Computed values

| Compound | Symmetry | Case | Functional | Remark | Result |
|---|---|---|---|---|---|
| NHN* dissociation to N2* + H* at the (111) surface of copper | - | - | optB88-vdW//rev-vdW-DF2 | the same calculation in rev-vdW-DF2 missed its lab check; the saddle is mainly another motion than the bond's breaking | barrier height from the adsorbed reactant to the transition state 0.43 eV |
| H_S in free-standing monolayer 2H-MoS2 | - | - | HSE06 | - | stable defect charge q (EF = midgap) 0.00 e; largest stable q (signed) 1 e; lowest accessible stable charge state q -1 e |
| monoclinic HfO2 | - | carbon-yttrium pair (CO–YHf), charge +3, at a 3-fold site of O, C1 symmetry, local vibrational mode: the 2nd highest of 2 | r2SCAN | its lab check passed, but had no case like this | harmonic isotope shift ν(¹³C) − ν(¹²C) for substitution of the defect C atom -27.4 1/cm; change in harmonic vibrational frequency on ¹⁸O labelling of one ¹⁶O lying 1.29 Å from the C of the defect -26.3 1/cm |
| intermediate in the aqueous oxidation of the Ge-Ge bond of GeH(GeH3)(OH)-GeH3 (a cluster model of germanium) by H2O2 | - | 3 further explicit waters, etchant at 1 mol/L, multistep oxidation; at this point: adduct | ωB97M-V/SMD//B3LYP-D4 | - | Wiberg bond index of the Ge–Ge bond to the leaving group 0.96; IAO atomic charge at the Ge centre 0.56 e; IAO atomic charge on the departing Ge atom 0.25 e |
| am-SiO2 with a surface concentration of 4.1 Si-CH3 moieties per nm² | - | C atom (in a molecule with no bond to the surface; bonded to 2 H and 2 C; one of 2 alike) of intact adsorbed BuPO3H2, adsorbed at a surface density of 0.69 × 10¹⁴ per cm² | PBEsol ΔSCF on r²SCAN+rVV10 geometries | not checked against measurements; one small patch, and a learned potential made the glass | core-level C 1s binding-energy shift (relative to C bonded to 2 H and 2 C in gaseous BuPO3H2, 1.52 and 1.52 Å from its heavy neighbours) -0.95 eV |
| low-density a-InGaZnO4 model with ρ = 5.24 g·cm⁻³ | - | In atom (bonded to 5 O at 2.05 to 2.35 Å), non-defective cell, melt-quench realization 3 | HSE06 on r²SCAN geometries | such values missed their lab check, which had only other elements; a learned potential made the glass | nuclear quadrupole interaction constant C_Q(¹¹⁵In) 119 MHz |
| sinoite (Si2ON2) | - | vanadium on the silicon site, optimal growth conditions for doping, V at -1.68 eV and Si at -1.69 eV on a chemical-potential scale where the pure elements are 0 | r²SCAN with HSE06 band edges | not checked against measurements | E_form at the VBM (q = +1) -0.27 eV; E_form at the VBM (q = 0) 1.81 eV; E_form at the VBM (q = -1) 5.45 eV; E_form at the VBM (q = -2) 11.88 eV; defect formation energy with EF halfway between the VBM and CBM 1.81 eV |
| Mo(110), with half a layer of O in threefold hollows (2×1) | - | surface Mo atom (bonded to H, O and 10 Mo; 1.2 Å below the adsorbate-free surface's top heavy atom) beside reacted HexSH (split into C6H13S (on Mo) and H (on Mo)), coverage 0.89 per nm² | RPBE ΔSCF on r²SCAN+rVV10 geometries | its lab check passed, but had no case like this; other products may be lower | Fermi-referenced Mo 3d5/2 XPS binding energy calibrated to a single measured peak 228.02 eV; EB(Mo 3d5/2) − EB(substrate Mo 3d5/2) 0.12 eV |
| bare monoclinic ZrO2(-111) | - | etch step *ZrCl + *O + HCl(g) → *ZrCl-Cl + *O-H (HCl splitting its H-Cl bond; once the site has reacted with 1 HCl), 1.33 nm² cell | rev-vdW-DF2//r²SCAN+rVV10 | not checked against measurements | ΔE_rxn (separated reactants → product) -0.63 eV |
| dimerized Si0.5Ge0.5(100) (2×1) with one Cl adsorbed on every dimer atom | - | one impact of a neutral 25 eV Ar atom, incident along the normal, aimed at a point 0.1 Å from the highest atom, which is Cl, on a line that passes 0.10 Å from Cl 2.0 Å above the top and 0.75 Å from Ge at the top, slab at 0 K, depths below the host's highest atom, negative above it | r²SCAN molecular dynamics | one trajectory, not a mean | shortest projectile–atom distance in the 1.2 fs snapshot 3.67 angstrom; shortest projectile–atom distance in the 7.1 fs snapshot 3.02 angstrom; shortest projectile–atom distance in the 13 fs snapshot 2.38 angstrom; shortest projectile–atom distance in the 19.3 fs snapshot 1.79 angstrom; shortest projectile–atom distance in the 25.9 fs snapshot 1.58 angstrom; shortest projectile–atom distance in the 38.2 fs snapshot 2.24 angstrom |
| an O vacancy with added F near the interface of Si4O5N2 on Si(001) | - | 0.3 Å into the amorphous Si4O5N2 from interface 1 | r2SCAN | one site in one model; shallow levels aren't counted; its depth differs with its charge | stable defect charge at EF − EV = 0, with EV that of Si 1 e; defect charge state with the Fermi level at the Si conduction band edge -1 e |
| zinc blende InP | F-43m | yttrium on the indium site (YIn), Δμi = 0 for all elements, relative to the elemental phases | rev-vdW-DF2 with HSE06 band edges | not checked against measurements | defect formation energy with EF halfway between the VBM and CBM -1.25 eV; q minimizing the formation energy E_f(q) at EF = Eg/2 above the VBM 0.00 e |
| Al(iPr-amd)Cl2 adsorbed on Al-terminated θ-CuAl2(001) | - | iPr-amd: N,N'-diisopropylacetamidinate | rev-vdW-DF2 | this method missed its lab check | adsorption energy ΔE_ads (exothermic negative) -1.30 eV; formation energy (reference states: Al(s), CH4(g), NH3(g), HCl(g), H2(g)) 1.72 eV |
| aluminum-doped Hf0.5Zr0.5O2 in the polar Pca2_1 phase, Al on 6.25% of cation sites with compensating V_O on 1.56% of O sites | - | fully relaxed (zero stress), one Hf15Zr15Al2O63 SQS realization, single ferroelectric domain, Voigt axes 1 ∥ long lattice vector and 3 ∥ P counted from fluorite | r2SCAN | not checked against measurements | piezoelectric modulus d33 -1.1 pm/V; piezoelectric modulus d31 -4.9 pm/V; piezoelectric modulus d32 -2.3 pm/V; piezoelectric modulus d15 -5.1 pm/V; piezoelectric modulus d24 13.5 pm/V; film piezoelectric modulus d33,f under substrate clamping, along c -3.04 pm/V |
| gas-phase dissociative electron attachment e⁻ + Fe(C4H6)(CO)2 → Fe(CO)2⁻ + 1,3-C4H6 | - | ligand: butadiene | B2GP-PLYP-D3(BJ)//ωB97X-D3(BJ) | not checked against measurements; a ground state's spin is unsure; spin-contaminated | thermodynamic energy threshold E_thr at 0 K 1.34 eV |
| amorphous phase of In-Ga-Zn-O with 4:2:3 cation stoichiometry | - | In atom (bonded to 5 O and 1 H; to 5 O without the defect; 1.92 Å from the defect) at an O vacancy holding one H (charge +1; as H on metal; the missing O was bonded to 3 In and 1 Zn; nearest metals In at 1.9 Å, Zn at 2.0 Å, In at 2.5 Å, In at 3.1 Å and Zn at 3.5 Å) | HSE06 on r²SCAN geometries | such values missed their lab check, which had only other elements; a learned potential made the glass; the sign means little, as η is near 1 | nuclear quadrupole interaction constant C_Q(¹¹⁵In) -266 MHz |
| PtAl2 | Fm-3m | hydrogen hopping between interstitial positions | r²SCAN+rVV10 on rescaled r²SCAN geometries | not checked against measurements; the saddle has a very soft mode, so its vibrations are rough | migration energy Em for three-dimensional diffusion including r2SCAN ZPE 0.21 eV |
| a single Mo adatom on Si(100)-(2×1), with one H on each dimer atom | - | - | HSE06+D3(BJ)//r²SCAN+rVV10 | the same calculation in r2SCAN+rVV10 missed its lab check on metal adatoms; the adatom is metastable, as it's lower once it enters or rearranges the surface; it lies within the top layers, so is no ordinary adatom | E_ads (vs. isolated atom, negative = bound) -2.668 eV |
| wurtzite Al0.83Sc0.17N with In on 2.08% of the cation sites | - | stress-free, one quasi-random Al39Sc8InN48 cell | LDA | the same calculation in r2SCAN+rVV10 missed its lab check | electromechanical coupling coefficient k_t² 13.4 % |
| clean NiAl(110) surface | - | surface Ni atom (bonded to H, 6 Al and 4 Ni, and to Ge of the adsorbate; level with the adsorbate-free surface's top heavy atom; one of 2 alike) beside reacted GeH4 (split into GeH3 (on Ni) and H (on Ni)), adsorbed at a surface density of 1.08 × 10¹⁴ per cm² | r²SCAN+rVV10 | other products may be lower | bond distance R(Ni–H) 1.60 angstrom; d_min(Ni–Al) 2.49 angstrom; maximum Ni–Al bond length 2.57 angstrom; min. Ni-Ni bond distance 2.87 angstrom; longest Ni-Ni bond distance 2.93 angstrom; nickel–germanium bond distance to the adsorbate 2.43 angstrom |
| isolated system of one neutral potassium atom and one neutral vanadium atom | - | lowest electronic state identified | scalar-relativistic r²SCAN | - | HOMO energy at 1.1 Å -4.43 eV; HOMO energy at 1.2 Å -3.69 eV; HOMO energy at 1.3 Å -3.26 eV; HOMO energy at 1.4 Å -3.00 eV; HOMO energy at 1.5 Å -2.90 eV; HOMO energy at 1.6 Å -2.88 eV |
| a-InGaO (In:Ga = 1:1) | - | O atom (bonded to 1 In and 2 Ga; 3.10 Å from the defect) at an O vacancy holding two H (charge 0; as two H on metals; the missing O was bonded to 1 In and 2 Ga; nearest metals Ga at 1.8 Å, In at 2.1 Å, Ga at 2.9 Å, Ga at 3.0 Å and Ga at 3.3 Å) | r2SCAN | not checked against measurements; a learned potential made the glass; includes a lasting rearrangement of the glass; with the core hole its sign may differ | initial-state ΔBE(O 1s) vs. the O mean in the defect-free film -0.65 eV; O 1s binding energy shift in the initial-state approximation, relative to the same atom without the defect -0.15 eV |
| Ni | Fm-3m | Ni-site Co impurity at the edge dislocation (b = 1/2⟨110⟩), 1/2⟨110⟩(111) slip system, dislocation line along ⟨112⟩, one defect every 8.7 Å along the dislocation | r²SCAN on RPBE geometries | this method missed its lab check | binding energy to the dislocation (positive = attractive) 0.06 eV |
| reaction Si(OH)3-OGa(OH)2(H2O) + HF2⁻ (aqueous Si–O cleavage, Ga silicate cluster model) | - | 3 additional explicit water molecules, 1 M etchant, associative mechanism | LC-ωPBE-D3(BJ)/SMD//B3LYP-D4 | this method missed its lab check; the change with temperature is unreliable; the metal has fewer neighbors than in many solids, so may react far more easily than its film; the metal may hold too few waters; forms with a further bridge, which can be much lower, were left out | log10 of the Eyring rate constant per bond (s⁻¹) at 80 °C and 1 M etchant 5.9 |